Crystal & Space group & Case & Method & Remark & Result \\
\hline
second transition state in the aqueous cleavage of the Si-O bond of Si(OH)3-OSi(OH)3 (a cluster model of SiO2) by HO2⁻ (keeping its O-O bond) & - & 3 further explicit waters, etchant at 1 mol/L, associative path; at this point: Si-O breaks & B3LYP-D4/C-PCM & - & length of the Si–O bond to the leaving group 2.319 Å; imaginary frequency magnitude 181 cm-1 \\
bare (111) face of copper & - & tricarbonyl(trimethylenemethane)ruthenium adsorbed on a full inhibitor layer of hexafluoroacetylacetone (enol) (bound by Hhfac → C5HO2F6* + ½ H2; 2.7 per nm²), less one molecule per cell,, surface cell area 1.48 nm² & optB88-vdW//r2SCAN+rVV10 & not checked against measurements; the inhibitors move aside, over an unknown barrier & adsorption energy for molecular (undissociated) adsorption, negative if favourable -0.71 eV \\
otherwise H-covered Si(001)-2×1, with one C atom in the nearest like top site that isn't bonded to the site & - & reaction SiHCl3(g) → SiHCl2* + Cl* (dissociative adsorption) at the two atoms of one dimer (bare Si and bare Si), 2.36 nm² cell & transition-state theory on HSE06-D3(BJ)//r2SCAN+rVV10 with a ωB97M-V cluster correction & r2SCAN+rVV10 missed its lab check on barriers & log₁₀ of the first-order rate constant for reaction from the adsorbed state, in s⁻¹, at 800 °C 10.5; log₁₀ of the first-order rate constant for reaction from the adsorbed state, in s⁻¹, at 1000 °C 10.7 \\
a shorted capacitor of tetragonal (P4mm) BaTiO3 (001) between TiC(001) electrodes & - & 16 cation planes thick, ending in TiO2 below and BaO above, rock-salt TiC strained to fit the film, abrupt single-domain model, polarized toward the top interface & HSE06 band edges on the r2SCAN+rVV10 line-up & this method missed its lab check; the electrode is strained by up to 8.2% & electron barrier height for polarization directed away from the interface 1.10 eV; E_C − E_F at the interface that the polarisation points towards 0.75 eV; hole Schottky barrier height with polarization pointing away from the interface 2.22 eV; hole Schottky barrier height with polarization pointing toward the interface 2.58 eV \\
bare Pt(111) & - & reaction HfCl4 → HfCl3* + Cl* at a full inhibitor layer of acetylacetone (enol) (bound by Hacac → C5H7O2* + ½ H2; 2.4 per nm²), 1.67 nm² cell, gas at 10 Pa & transition-state theory on optB88-vdW//r2SCAN+rVV10 & not checked against measurements; with estimated vibrations & lg(k/s⁻¹) for the reaction starting from the adsorbed state, 250 °C 5.7 \\
a-In-Zn-O (cation ratio In:Zn = 1:5) & - & O atom (bonded to 4 Zn; to 5 Zn without the defect; 2.96 Å from the defect) at an O vacancy (charge 0; the missing O was bonded to 4 Zn; nearest metals Zn at 1.4 Å, Zn at 1.7 Å, Zn at 2.1 Å, Zn at 2.5 Å and Zn at 3.6 Å) & r2SCAN meta-GGA & such values missed their lab check; a learned potential made the glass & oxygen-17 quadrupolar coupling C_Q 1.64 MHz; asymmetry parameter of the nuclear quadrupole interaction 0.75 \\
the gas-phase dissociative ionization e⁻ + Rh(allyl)(CO)2 → Rh(allyl)(CO) + CO⁺ + 2 e⁻ & - & - & PBE0-D3(BJ)//ωB97X-D3(BJ) & not checked against measurements & 0 K thermochemical limit for the reaction 16.00 eV \\
monoclinic HfO₂ & - & W on the Hf site, overall spin moment 1 μB when the defect charge is +1, 2 μB when it is 0 & r2SCAN meta-GGA & this method missed its lab check & transition level ε(+/0) measured from the VBM 2.80 eV; donor ionization energy (+/0) 1.79 eV \\
monoclinic (P21/c) Hf0.5Zr0.5O2 with Al on 12.5% of the cation sites and Ta on 12.5% of the cation sites & - & stress-free, one quasi-random Hf12Zr12Al4Ta4O64 cell & r2SCAN+rVV10 & - & mean Born dynamical charge of Al 3.44 e; mean Born dynamical charge of Hf 5.18 e; mean Born dynamical charge of Zr 5.23 e; mean Born dynamical charge of Ta 6.15 e; mean Born dynamical charge of O -2.55 e \\
gaseous Te(OEt)2 & - & name: diethoxotellurium & B2GP-PLYP-D3(BJ)//ωB97X-D3(BJ) & not checked against measurements & IP_vert 8.04 eV; adiabatic ionization energy 7.68 eV; EA_adiab 1.15 eV; vertical detachment energy of the anion 2.69 eV \\
first transition state for HF-assisted hydrolysis of the Si–N bond in the silicon nitride cluster model Si(NH₂)₂F-NHSiH₃ in aqueous solution & - & 3 further explicit waters, etchant at 1 mol/L, associative path; at this point: Si-O forms & ωB97M-V/SMD//B3LYP-D4 & - & Wiberg bond index (WBI) for the Si-N bond to the departing group 0.82; IAO charge on the central Si atom 1.86 e; net atomic charge of the leaving N from IAO population analysis -1.20 e; Wiberg index of the developing Si···O bond 0.15 \\
dissociative attachment of a free electron to TaH₃ (gas phase, products TaH₂⁻ and H) & - & - & r2SCAN-D4//ωB97X-D3(BJ) & not checked against measurements; a ground state's spin is unsure & 0 K thermochemical limit for the reaction 2.34 eV \\
third transition state in the aqueous cleavage of the B-O bond of B(OH)2-OSi(OH)3 (a cluster model of borosilicate glass) by HF with H3PO4 & - & 3 further explicit waters, etchant at 1 mol/L, its parts already together, associative path; at this point: B-O breaks & ωB97M-V/SMD//B3LYP-D4 & - & Wiberg bond index (WBI) for the B-O bond to the departing group 0.31; IAO charge on the central B atom 0.99 e; net atomic charge of the leaving O from IAO population analysis -0.83 e \\
gas-phase reaction BHI2 → BI2 + H & - & - & r2SCAN+rVV10//PBE0-D3(BJ) & not checked against measurements & molar reaction enthalpy at 298 K 399.7 kJ mol⁻¹ \\
InGaZnO₄ in the amorphous phase & - & O atom (bonded to 2 Ga and 1 Zn at 1.84 to 1.98 Å) (the lower in coupling of 2 such), quenched structure 7, no defects & r2SCAN with semicore states & such values missed their lab check; a learned potential made the glass; the sign means little, as η is near 1 & oxygen-17 quadrupolar coupling C_Q 5.07 MHz \\
a-In-Zn-O (cation ratio In:Zn = 1:3) & - & O atom (neighbours Zn at 1.99 Å (which has 4 O), Zn at 2.04 Å (5 O), Zn at 2.05 Å (5 O), In at 2.14 Å (5 O); 3.56 Å from the defect) at an O vacancy (charge 0; the missing O was bonded to 2 In and 2 Zn; nearest metals In at 1.7 Å, Zn at 2.3 Å, In at 2.5 Å, Zn at 2.6 Å and Zn at 3.1 Å) & r2SCAN meta-GGA & such values missed their lab check; a learned potential made the glass; it may ionize in a larger cell; includes a lasting rearrangement of the glass & oxygen-17 quadrupolar coupling C_Q 1.91 MHz; asymmetry parameter of the nuclear quadrupole interaction 0.54 \\
the gas-phase dissociative electron attachment e⁻ + SiF3(OSiMe3) → SiF2(OSiMe3) + F⁻ & - & - & ωB97M-V//ωB97X-D3(BJ) & not checked against measurements & 0 K thermochemical limit for the reaction 3.75 eV \\
NH₂/NH-terminated β-Si₃N₄(0001) (6.0 NH₂ nm⁻², 6.0 NH nm⁻²) & - & band of the symmetric N-H stretch of weakly hydrogen-bonded NH2 bonded to Si (2 modes per cell) at the reacting site after the step Mo(CO)6 → Mo(CO)5* + CO, 1.5 nm² surface cell & r2SCAN+rVV10 & not checked against measurements; the product may have lower forms & IR intensity per cell with the field normal to the surface 4.8 km/mol \\
IrSi & Pnma & 0.2 at.% excess Si & RPBE + transition-state theory with r2SCAN vibrations & the same calculation in r2SCAN missed its lab check on diffusion in compounds; the perfect crystal would probably distort at 0 K; a lower path may exist; the crystal distorts easily, so it may depend on the cell; may not be converged with the cell's size & diffusion activation energy Q of Ir along [100] for net transport, not tracer diffusion, at 300 °C 2.78 eV; lg D of Ir parallel to a at 100 °C, mass-transport diffusivity rather than tracer diffusivity, D in cm² s⁻¹ -41.1; lg D of Ir parallel to a at 300 °C, mass-transport diffusivity rather than tracer diffusivity, D in cm² s⁻¹ -27.9; lg D of Ir parallel to a at 400 °C, mass-transport diffusivity rather than tracer diffusivity, D in cm² s⁻¹ -24.3 \\
amorphous Al₂O₃ film surface with an areal OH density of 7.2/nm² & - & reaction [C4H12NSi]* + Mo(CO)6 → [C4H12NSi]Mo(CO)5* + CO at a full inhibitor layer of bis(dimethylamino)dimethylsilane (bound by SiMe2(NMe2)2 + H* → SiC4H12N* + C2H7N; 1.8 per nm²), less one molecule per cell,, in-plane cell area 1.11 nm², pressure of the gas 10 Pa & transition-state theory on HSE06-D3(BJ)//r2SCAN+rVV10 & not checked against measurements; one patch of a glass that a learned potential made; the slab has a lower form; with estimated vibrations & lg(k/s⁻¹) for the reaction starting from the adsorbed state, 250 °C -4.1 \\
amorphous indium gallium zinc oxide with an atomic ratio of In:Ga:Zn = 2:1:1 & - & O atom (bonded to 1 In, 1 Ga and 1 Zn; to 2 In and 1 Ga without the defect; 3.81 Å from the defect) at an O vacancy holding one H (charge -1; as H on metal; the missing O was bonded to 3 In and 1 Zn; nearest metals Zn at 1.8 Å, In at 2.2 Å, In at 2.7 Å, In at 2.8 Å and In at 3.4 Å) & r2SCAN meta-GGA & not checked against measurements; a learned potential made the glass; it may ionize in a larger cell; metals trap two of the electrons, and in HSE06 such forms are almost never as stable as charge +1; without the cell's charged background, about 0.2 eV higher per unit of positive charge; with the core hole its sign may differ & O 1s binding energy shift without final-state effects, relative to the O average in the defect-free film -0.52 eV; initial-state contribution to the O 1s binding energy shift, referenced to the same atom with no defect present -0.53 eV \\
wurtzite AlN with Sc on 33.3% of the cation sites, with the dopants filling whole columns along c & - & stress-free, Al32Sc16N48 cell, uniform polarization reversal through the layered hexagonal structure & HSE06 on r2SCAN+rVV10 geometries & not checked against measurements & ferroelectric switching barrier 104.1 meV per formula unit \\
surface reaction CHNH_ads → CH_ads + NH_ads at the Al/Co-terminated (110) surface of CoAl & - & - & optB88-vdW//rev-vdW-DF2 & the same calculation in rev-vdW-DF2 missed its lab check & activation energy from the adsorbed reactant 0.90 eV \\
B₄C & Cm & P at an interstitial site & HSE06 hybrid DFT & this charge state isn't settled & distance between P and its nearest neighbor C in the +3 charge state 1.65 Å; distance between P and its nearest neighbor C in the +2 charge state 1.82 Å; distance between P and its nearest neighbor B in the 0 charge state 1.83 Å; distance between P and its nearest neighbor B in the -1 charge state 1.82 Å; distance between P and its nearest neighbor B in the -3 charge state 1.81 Å \\